* ZnAg2Sc (P4mm, no. 99): DFT (LDA) calculated energy gap 0.00 eV
* Tc2P3, (100)-oriented slab, around 10 angstroms thick, outermost phosphorus swapped out for antimony: DFT (LDA) calculated energy gap 0.00 eV